r2SCAN predicts that the complex formed by an interstitial Cu atom and Si replacing Hf in monoclinic hafnium(IV) oxide (lowest formation energy configuration for each q) (remark: not checked against measurements) has a relaxation volume at charge +1, Fermi level at the top of the valence band of -1.0 Å^3, a defect relaxation volume in charge state +1 at EF = E_CBM of -0.1 Å^3, a formation energy shift per percent of tensile biaxial (001) strain, q = +1, at EF = EV of 165 meV/% and a strain coefficient of the formation energy for uniaxial stress along [100], tension positive, charge state q = +1, EF = VBM of 78 meV/%.
r2SCAN predicts that an In dangling bond (backed by two As and one O) near the interface of HfO2 on In-terminated InAs(001) (0.3 Å into the InAs from interface 1, the upper cation-terminated (001) face of InAs against HfO2, total charge 0, reaction: In• + H2O → In-OH + H) (remark: one path at one site in one model; the released atom ends up bonded, not free; an end point may not be fully relaxed; not checked against measurements) has an initial-state energy on the reaction path, measured from the bare neutral dangling bond and isolated H2O of -0.47 eV.
scalar-relativistic r²SCAN gives a neutral N atom interacting with a neutral Ta atom in vacuum (lowest state found, impact parameter b = 0, vs. Ecm) (remark: not checked against measurements) an internuclear separation at closest approach for E = 300 eV of 0.657 angstrom, an internuclear separation at closest approach for E = 1000 eV of 0.4572 angstrom and an internuclear separation at closest approach for E = 3000 eV of 0.308 angstrom.
r²SCAN+rVV10 predicts that a parallel bilayer of WSi2N4 on MoSi2N4 midway between AbBcBbA BcCaCcB and AbBcBbA CaAbAaC stacking (stacking notation starts at the bottom, capitals mark anions, common in-plane lattice imposed on the layers) (remark: not checked against measurements) has an energy relative to AbBcBbA BcCaCcB stacking of 12.58 meV per unit cell, a d_int (distance between the layers' facing atomic planes) of 3.076 angstrom and a potential step ΔV (upper minus lower vacuum) of 1.2 mV.
r²SCAN + defect scattering theory gives an In substitutional in cubic Ir (iridium) (space group Fm-3m, cubic) a Δρ0/c in the dilute limit of 4.08 μΩ cm per at.%.
DD-r²SCAN predicts that the O self-interstitial in c-diindium trioxide (μ_tot(q = +2) = 0 μB, μ_tot(q = +1) = 1 μB, q = +2 in a metastable atomic configuration) (remark: from an extrapolated curve; such values missed their lab check) has a reorganisation energy λ for q = +2, starting at the q = +1 equilibrium geometry of 2.15 eV and a reorganisation energy λ for q = +1, starting at the q = +2 equilibrium geometry of 4.32 eV.
vdW-DF2 predicts that SiCl2/Mo(110), clean surface (coverage 0.89 per nm², reacted: split into Si (on Mo) and 2 × Cl (on Mo), 2 Si-Cl bonds opened) (remark: the same calculation in r2SCAN+rVV10 missed its lab check; other products may be lower) has an energy change on reactive adsorption of the gas-phase molecule (negative if exothermic) of -4.10 eV.
LDA on rescaled PBEsol geometries predicts that the (501) surface of cubic TiN (titanium(III) nitride) (space group Fm-3m, cubic) (unreconstructed (100) vicinal) (remark: not checked against measurements) has a specific surface energy of 2.07 J m-2.
scalar-relativistic r²SCAN predicts that a neutral Ar atom interacting with a neutral Ba atom in vacuum (lowest-lying electronic state obtained) has an energy separation of the two lowest-lying electronic configurations found at an internuclear distance of 2 Å of 0.62 eV, an energy separation of the two lowest-lying electronic configurations found at an internuclear distance of 2.2 Å of 0.57 eV, an energy separation of the two lowest-lying electronic configurations found at an internuclear distance of 2.4 Å of 0.51 eV, an energy separation of the two lowest-lying electronic configurations found at an internuclear distance of 2.6 Å of 0.47 eV, an energy separation of the two lowest-lying electronic configurations found at an internuclear distance of 2.8 Å of 0.44 eV and an energy separation of the two lowest-lying electronic configurations found at an internuclear distance of 3 Å of 0.43 eV.
optB88-vdW//rev-vdW-DF2 predicts that Cl ligand loss on Al/Rh-terminated RhAl(110) (Al(N(CH3)2)Cl2* → Al(N(CH3)2)Cl* + Cl*) (remark: the same calculation in rev-vdW-DF2 missed its lab check) has an activation energy from the adsorbed reactant of 0.16 eV and a saddle-point energy with respect to the gaseous reactant of -2.26 eV.
PBEsol predicts that O interstitial in a TiN(001)/amorphous ZrO2/TiN(001) stack (electrode side of interface 1, 3.2 Å from the interface, 8.6×10¹³ /cm²) (remark: one site in one model) has a Bader charge of the O atom of -1.10 e.
HSE06 on r²SCAN geometries gives an O atom (bonded to 3 In and 1 Zn; 3.34 Å from the defect) at an O vacancy (charge 0; the missing O was bonded to 1 In, 1 Ga and 1 Zn; nearest metals Ga at 1.7 Å, Zn at 1.8 Å, In at 2.4 Å, Zn at 3.2 Å and In at 3.4 Å) in am-InGaZnO4 (remark: such values missed their lab check; a learned potential made the glass) a NQCC C_Q for ¹⁷O of 4.98 MHz.
HSE06 gives an interstitial Na atom in quartz (silicon(IV) oxide) (space group P3221, trigonal) (charge 0, spin 1/2, about C1 symmetry, nucleus: O with 2 Si at 1.60 to 1.61 Å, 3.75 Å from the atom with the most spin) (remark: this charge is never the stable one) an a_iso(¹⁷O) of -11.0 MHz, an anisotropic ¹⁷O hyperfine coupling constant b (A∥ = a + 2b) of -0.98 MHz, a ¹⁷O quadrupole coupling constant of -5.47 MHz, an EFG asymmetry parameter η of 0.16, a spin density integrated over the atom's Voronoi cell of 0.026 electrons and an atomic s spin population ρs (PAW sphere) of 0.001 electrons.
r2SCAN gives an O atom (bonded to 2 In and 1 Ga; 3.37 Å from the defect) at an O vacancy holding one H (charge -1; as H on metal; the missing O was bonded to 1 In and 2 Ga; nearest metals Ga at 1.7 Å, Ga at 1.9 Å, In at 2.0 Å, In at 3.2 Å and Ga at 3.2 Å) in amorphous In-Ga oxide (In:Ga = 3:1) (remark: not checked against measurements; a learned potential made the glass; it may ionize in a larger cell; metals trap two of the electrons, and in HSE06 such forms are almost never as stable as charge +1; without the cell's charged background, about 0.2 eV higher per unit of positive charge; with the core hole its sign may differ) an initial-state ΔBE(O 1s) vs. the O mean in the defect-free film of 0.00 eV and an O 1s binding energy shift without final-state effects, relative to the same atom in the absence of the defect of -0.09 eV.
HSE06 on r²SCAN geometries predicts that a Ga atom (bonded to 4 O; 3.86 Å from the defect) at interstitial H (charge -1; as a hydroxyl; nearest metals Ga at 2.4 Å, Zn at 2.6 Å, Ga at 2.6 Å, Ga at 2.6 Å and In at 2.9 Å) in a-InGaZnO (In:Ga:Zn = 2:1:1) (remark: such values missed their lab check; a learned potential made the glass; the structure isn't a minimum in HSE06; metals trap two of the electrons, and in HSE06 such forms are almost never as stable as charge +1; includes a lasting rearrangement of the glass; the sign means little, as η is near 1) has a C_Q (e²qQ/h) of ⁷¹Ga of 21.2 MHz.
ωB97M(2)//PBE0-D3(BJ) gives the gas-phase reaction TaF5 + NH3 → TaF4(NH2) + HF (remark: not checked against measurements) an enthalpy of reaction at 298 K of 51.3 kJ/mol.
LDA predicts that AlN (wurtzite), Lu content 16.7% of cation sites ((0001) layer, -1% biaxial strain, one quasi-random Al40Lu8N48 structure, lowest polarization-inversion path found with no constraint on the path, 48 formula units) (remark: not checked against measurements) has a ferroelectric switching energy barrier of 78.6 meV per formula unit.
LDA on r²SCAN+rVV10 geometries gives substitutional Gd on the Hf site at the 90° head-to-tail (011) domain wall of orthorhombic Pca2_1 HfO2 ((a,c,b) twin with b and c interchanged, q = -1, defect site (0, 0, 0) in the nonpolar reference cell, 1 defect per 74 Å² of DW, DW migration with each O staying inside its cation tetrahedron) (remark: not checked against measurements; the periodic cell distorts the wall's potential step; the wall slides freely from some places; uncorrected for its images' field, which can attract the wall) a highest overall energy barrier for domain-wall motion past the defect in the easier direction of 0.291 eV and an overall DW propagation barrier across the defect site (harder direction) of 0.339 eV.
r²SCAN+rVV10 predicts that the reaction [C5H14NSi]* + Hf(NMe2)4 → NMe2* + [C5H14NSi]Hf(NMe2)3* (Hf(NMe2)4 = tetrakis(dimethylamido)hafnium) at a full inhibitor layer of (dimethylamino)trimethylsilane (bound by SiMe3(NMe2) → SiC5H14N* + ½ H2; 1.9 per nm²) on bare Ru(0001) (1.57 nm² cell) (remark: not checked against measurements) has a ΔE, separated reactants → adsorbed products of 0.12 eV.
r²SCAN ΔSCF predicts that an In atom (neighbours O at 2.07, 2.08, 2.11, 2.22, 2.34 and 2.62 Å; nearest metal In at 3.24 Å) in a-InGaZnO (In:Ga:Zn = 2:2:1) (undefected host, quenched structure no. 4) (remark: not checked against measurements; a learned potential made the glass) has a XPS chemical shift ΔEb of the In 3d level relative to its mean in the defect-free film of 0.15 eV.
LAK on r²SCAN geometries gives a Ga atom (bonded to 4 O; 3.52 Å from the defect) at an O vacancy (charge +2; the missing O was bonded to 2 In and 1 Ga; nearest metals Ga at 2.0 Å, In at 2.0 Å, In at 2.9 Å, In at 3.4 Å and Ga at 3.5 Å) in a-InGaZnO (In:Ga:Zn = 1:2:1) (remark: such values missed their lab check; a learned potential made the glass; includes a lasting rearrangement of the glass) a C_Q (e²qQ/h) of ⁷¹Ga of 15.9 MHz.
RPBE//rev-vdW-DF2 predicts that the reaction 1/2 [ScBr3]2(g) + 3 [AlI3]2(g) + 6 H2(g) → Al3Sc(s) + 3 AlBrI2(g) + 12 HI(g) (remark: this method missed its lab check, putting depositions too far uphill) has a reaction energy from total electronic energies of 13.14 eV, a Gibbs reaction energy at 200 °C, all gases at 1 bar each of 8.57 eV, a Gibbs reaction energy at 300 °C, all gases at 1 bar each of 7.73 eV and a Gibbs reaction energy at 400 °C, all gases at 1 bar each of 6.91 eV.
r2SCAN gives an O atom (neighbours Zn at 1.96 Å (which has 3 O), In at 2.12 Å (5 O), Zn at 2.20 Å (4 O), In at 2.24 Å (6 O); 2.62 Å from the defect) at an O vacancy (charge +1; the missing O was bonded to 4 Zn; nearest metals Zn at 1.7 Å, Zn at 2.0 Å, Zn at 2.4 Å, Zn at 2.5 Å and Zn at 3.4 Å) in a-InZnO (In:Zn = 1:3) (remark: a learned potential made the glass; this form is never the stable one in HSE06) a s contribution to the local spin moment in the PAW sphere of 0.006 electrons and a p contribution to the atom's net spin in its projector augmented-wave (PAW) sphere of 0.033 electrons.
r2SCAN gives Al-substituting Cl at the [001] symmetric tilt Σ5 (210) grain boundary in CsCl-type NiAl (site of lowest segregation energy, one solute atom per 0.73 nm²) a nearest Ni neighbour distance from the Cl solute of 2.23 angstrom, a nearest Al neighbour distance from the Cl solute of 2.96 angstrom, an atoms-in-molecules (AIM) charge of the Cl solute atom of -0.62 e and a Voronoi atomic volume of segregated Cl of 14.5 Å^3.
PBEsol (partly with r²SCAN force constants) + T-matrix and Boltzmann transport gives C on P's site in zinc-blende AlP (space group F-43m) (charge -1, no free-carrier scattering, 1e20 defects/cm³) (remark: the same calculation in r2SCAN missed its lab check on dopants that give free carriers; the defect's scattering is probably a little low) a κL (300 K, defect IFC perturbation only) of 64.2 W/(m K).
RPBE on rescaled r²SCAN geometries gives hydrogen trapped by the titanium vacancy in tetragonal TiAl (titanium monoaluminide) (space group P4/mmm, tetragonal) (remark: not checked against measurements; run without spin, though r2SCAN would give the crystal moments) a log10 of the vacancy concentration per host atom required to trap 50% of the H at 100 °C of -3.7, a log10 of the vacancy concentration per host atom required to trap 50% of the H at 400 °C of -2.5 and a log10 of the vacancy concentration per host atom required to trap 50% of the H at 800 °C of -1.9.
ωB97M-V//ωB97X-D3(BJ) gives the gas-phase dissociation V(OMe)4 → V(OMe)3 + OCH3 (remark: not checked against measurements) a D_0 of 3.36 eV.
r²SCAN+rVV10 gives the reaction O-H* + Ru(EtCp)(dmpd) → O-Ru(dmpd)* + EtCpH (Ru(EtCp)(dmpd) = (2,4-dimethylpentadienyl)(ethylcyclopentadienyl)ruthenium) on amorphous TiO2 with 4.1 OH/nm² (1.46 nm² periodic slab model) (remark: one patch of a glass that a learned potential made) a Ru–O bond length of the newly formed bond in the product of 1.94 angstrom.
r2SCAN gives an O atom (bonded to 3 Ga; to 4 Ga without the defect; 2.45 Å from the defect) at an O vacancy holding one H (charge -1; as H on metal; the missing O was bonded to 4 Ga; nearest metals Ga at 1.2 Å, Ga at 1.5 Å, Ga at 3.2 Å, Ga at 3.4 Å and Ga at 3.4 Å) in amorphous Ga2O3 (remark: such values missed their lab check; a learned potential made the glass; metals trap two of the electrons, and in HSE06 such forms are almost never as stable as charge +1) a NQCC C_Q for ¹⁷O of 5.33 MHz and an EFG asymmetry parameter η of 0.38.
B3LYP-D4/C-PCM predicts that the aqueous oxidation of the Si-Ge bond of Si(OH)3-GeH3 (a cluster model of SiGe) by peracetic acid (3 further explicit waters, etchant at 1 mol/L, multistep oxidation) (remark: this method missed its lab check; ωB97M-V's barriers for Ge and SiGe are far above those from measured etch rates) has a Gibbs free energy increase at 25 °C between the two points that define the ωB97M-V barrier of 87.7 kJ/mol.
HSE06 predicts that monoclinic P21/c ZrO2 with Ce replacing 6.25% of the cations, the Ce filling neighbouring cation planes one after another, normal to the polar phase's c axis (Zr30Ce2O64 cell at its equilibrium lattice parameters) (remark: not checked against measurements) has a one third of the trace of the optical dielectric tensor of 4.57.
r²SCAN+rVV10 gives Zn0.67Mg0.33O (wurtzite), Be content 16.7% of cation sites (unstressed, one Zn24Mg16Be8O48 SQS, uniform polarity inversion across the flat-layer hexagonal state) an average anion displacement relative to the cations of 1.160 angstrom and an average effective charge carried by an anion during switching of -2.00 e.